| Compound | Case | Method | Remark | Result |
|---|---|---|---|---|
| Pca21-phase ZrO2 with silicon on 3.12% of its cation sites and charge-uncompensated vacancies on 3.12% of its O sites | stress-free, single Zr31SiO62 special quasirandom structure, collective polarization reversal through the Pbcm intermediate with oxygen crossing the cation planes | HSE06 on r2SCAN+rVV10 geometries | - | calculated band gap (at the transition state) 1.90 eV |
| m-phase Hf0.5Zr0.5O2 (P21/c) containing lanthanum at 3.12% and tantalum at 3.12% of all cations | cell and ions relaxed to zero stress, single Hf15Zr15LaTaO64 SQS cell | r2SCAN+rVV10 | not checked against measurements | calculated band gap (counting any defect levels) 4.11 eV |
| Mg-doped layered hexagonal ZnO (66.7% of cation sites, layers held flat) | cell and ions relaxed to zero stress, single Mg32Zn16O48 SQS cell | LDA | the same calculation in HSE06 missed its lab check | calculated band gap (counting any defect levels) 2.04 eV |
| rutile-type TiO2 with 1 Zr substituted for Ti per 8 formula units | coherently strained (110) film, biaxial ε_∥ = 0%, C2/m symmetry | LDA | not checked against measurements; for one orientation of the dopants | calculated band gap 1.94 eV |
| Ce-doped tetragonal HfO2 (P42/nmc) with 6.25% of the cation sites substituted | on a (001) polar-phase template at -1% epitaxial strain, in its own energetically favored orientation, one Hf30Ce2O64 quasirandom configuration | r2SCAN+rVV10 | not checked against measurements | calculated band gap (counting any defect levels) 2.76 eV |
| wurtzite ZnO with 4.17% Ca on the cation sublattice | cell and ions relaxed to zero stress, single Zn46Ca2O48 SQS cell | PBEsol | the same calculation in HSE06 missed its lab check | calculated band gap (counting any defect levels) 0.85 eV |
| silicon-doped HfO2, orthorhombic, space group Pbcn (No. 60), 6.25% cation-site doping | on a (001) polar-phase template at 0% epitaxial strain, in its own energetically favored orientation, one Hf30Si2O64 quasirandom configuration | r2SCAN | not checked against measurements | calculated band gap (counting any defect levels) 4.67 eV |
| polar orthorhombic (Pca21) Hf0.5Zr0.5O2 with Ga on 6.25% of the cation sites and compensating vacancies on 1.56% of the O sites | ε = 0% (biaxial), (001) film, Hf15Zr15Ga2O63 SQS supercell, uniform P reversal, oxygen moving across the cation planes via a Pbcm structure | HSE06 on r2SCAN+rVV10 geometries | - | calculated band gap (at the transition state) 4.87 eV |